Calculated properties

When a two-dimensional crystal of ZnI2 (zinc iodide) is calculated with r2SCAN, the a-axis length is 4.176 angstrom and the vertical height h between the lowest and highest atoms is 3.203 angstrom.

When a neutral Sb-site vacancy in orthorhombic Ga2AlAs2Sb (Imm2) (30 atoms/cell) is calculated with PBEsol, the avg. 1NN radial relaxation around the defect (+ outward, − inward) is -0.507 angstrom and the maximum host-atom displacement Δr_max is 0.618 angstrom.

We ran r²SCAN+rVV10 on a two-dimensional crystal of hexagonal Al2SeS (P63mc) (1L) and found that its calculated lowest direct band-gap energy E_dir is 3.051 eV.

When Pb substituting for Ga in GaAl3P2As2 (Pm) (1 in 4) is calculated with r²SCAN+rVV10 (remark: doubtful: it includes the strain energy of another functional's geometry), the substitutional energy is 1.90 eV.

We ran AM05 on a Zn-for-Cd substitution in rhombohedral CdHgSSe (R3m) (1 in every 7 substituted) (remark: doubtful: it includes the strain energy of another functional's geometry) and found that its substitutional energy is -0.10 eV.

We ran PBE+D3(BJ) on NbS2 (P63/mmc) (remark: doubtful) and found that its D(E) averaged from about 0.4 eV below to about 0.4 eV above E_F is 0.678 states/eV per atom.

When a (110)-oriented surface of orthorhombic HfTiSi4 (hafnium titanium silicide) (F222) (4.3 Å thick layer) is calculated with PBE, the mean nearest-neighbour (NN) spacing is 2.472 angstrom, the film thickness (nucleus to nucleus) is 3.106 angstrom and the closest atom–atom distance is 2.405 angstrom.

We ran LDA on a neutral Fe-on-Co antisite in Fe3Co2Ni (P4/mmm) (24-atom cell, from the pure elements) and found that its E_f is -0.04 eV.

When trigonal Mg2CdZn3Se6 (magnesium cadmium zinc selenide) (P31m) is calculated with LDA, the density ρ is 4.861 g/cc, the mean nearest-neighbour (NN) spacing is 2.449 angstrom, the a-axis length is 6.999 angstrom, the lattice constant c is 6.691 angstrom, the average distance d_avg from Mg to the 4 nearest atoms is 2.511 angstrom and the average distance d_avg from Cd to the 4 nearest atoms is 2.577 angstrom.

When a neutral P-site vacancy in hexagonal SrCuP (strontium copper phosphide) (P63/mmc) (24 atoms/cell) is calculated with SCAN, the D(E) averaged from about 0.4 eV below to about 0.4 eV above E_F is 0.225 states/eV per atom.

When monoclinic GaAlSb2 (gallium aluminum antimonide) (Cm) is calculated with PW91 (remark: doubtful: it includes the strain energy of another functional's geometry), the E_form is -0.18 eV atom⁻¹.

When a (100)-oriented surface of tetragonal InGa2P3 (indium gallium phosphide) (I-4m2) (7.9 Å thick layer) is calculated with PBEsol, the specific surface energy is 0.77 J/m2.

When orthorhombic Sn2Si3CGe4 (Imm2) is calculated with PBE+D3, the D(E) averaged from about 0.4 eV below to about 0.4 eV above E_F is 0.139 states/eV per atom.

When a neutral Al-site vacancy (next to 2 Al, 2 Ga and 8 Ti) in orthorhombic Ti4GaAl3 intermetallic (Cmmm) (32 atoms/cell) is calculated with PBEsol, the avg. 1NN radial relaxation around the defect (+ outward, − inward) is -0.016 angstrom and the maximum host-atom displacement Δr_max is 0.031 angstrom.

When a sheet of ZrNBr (R-3m) (2 layers) is calculated with LDA, the electron band mass is 0.59 m_0.

When rhombohedral Sc2GaAlO6 (scandium gallium aluminum oxide) (R3) is calculated with r²SCAN+rVV10 (remark: doubtful: it includes the strain energy of another functional's geometry), the ΔE_mix vs. R3 Sc3AlO6 and R3 Ga3AlO6 is 8.010 meV/atom.

We ran PBE on a Ga-for-Si substitution (4-fold site) in γ-Si3N4 (1 in every 12 substituted) and found that its substitutional energy is 3.15 eV.

When rhombohedral Ag3BiSe3 (silver bismuth selenide) (R3c) is calculated with LAK, the electron band mass is 0.48 m_0.

We ran LDA on a neutral Ni-on-S antisite in pyrite-type NiS2 (Pa-3) (24-atom cell) and found that its D(E) averaged from about 0.4 eV below to about 0.4 eV above E_F is 0.718 states/eV per atom.

When a neutral N-site vacancy (site 6 of 6) in monoclinic Ta5NbN6 (tantalum niobium nitride) (Pm) (24-atom simulation cell, with respect to the elemental phases) is calculated with rev-vdW-DF2 (remark: doubtful: it includes the strain energy of another functional's geometry), the E_f is 3.80 eV.

We ran r2SCAN on orthorhombic Ag2ZnSnS4 (silver zinc tin sulfide) (Pmn21) and found that its a-axis length is 7.716 angstrom, its b-axis length is 7.169 angstrom and its lattice constant c is 6.642 angstrom.

We ran LDA on a Zr-for-Hf substitution (site 1 of 2) in rhombohedral Hf2Ti2NbN5 (hafnium titanium niobium nitride) (R3m) (x_Zr = 25%) and found that its D(E) averaged from about 0.4 eV below to about 0.4 eV above E_F is 0.375 states/eV per atom.

When the (001) surface of rock-salt AlAs (Fm-3m) (13.1 Å film) is calculated with PBEsol, the specific surface energy is 0.54 J/m2.

When a neutral N-site vacancy (site 1 of 4) in rhombohedral AlB5N6 (R3) (48-atom simulation cell, with respect to the elemental phases) is calculated with PBE (remark: doubtful: it includes the strain energy of another functional's geometry), the E_f is 7.35 eV.

We ran PBE on In4Ga2ScAlN8 (C2) and found that its density ρ is 5.817 g/cc, its mean nearest-neighbour (NN) spacing is 2.012 angstrom, its a-axis length is 6.829 angstrom, its b-axis length is 9.573 angstrom, its lattice constant c is 6.835 angstrom and its angle β between the conventional lattice vectors a and c is 90.04 °.

When tetragonal TiNbCN (P4/mmm) is calculated with r2SCAN, the D(E) averaged from about 0.4 eV below to about 0.4 eV above E_F is 0.382 states/eV per atom.

We ran rSCAN on a two-dimensional crystal of trigonal ZrSSe (P3m1) (2 layers thick) and found that its calculated lowest direct band-gap energy E_dir is 1.455 eV.

When a neutral Si-site vacancy (site 4 of 4) in trigonal Ge2Si (P3m1) (48 atoms/cell) is calculated with LDA (remark: doubtful), the net μ_spin per cell is 0.000 Bohr magnetons.

We ran PBEsol on hexagonal HfNbN2 (hafnium niobium nitride) (P-6m2) and found that its a-axis length is 3.021 angstrom and its lattice constant c is 5.492 angstrom.

We ran PBE on a (100)-oriented surface of monoclinic Co2AgCu4 intermetallic (C2/m) (10.5 Å thick layer) and found that its specific surface energy is 1.70 J/m2.

When the (101) surface of γ-TiCu (P4/nmm) (13.8 Å film) is calculated with r2SCAN, the calculated bandgap is 0.00 eV.

We ran PBEsol on a Ga-for-Si substitution (next to 4 Si) in rhombohedral GeSi3 (R3m) (biaxial ε_∥ = +1% in (0001) ({111} in cubic indices), 8.33% Ga) (remark: doubtful) and found that its lattice constant c is 18.96 angstrom and its mean dopant–neighbour distance over the 4 closest atoms is 2.387 angstrom.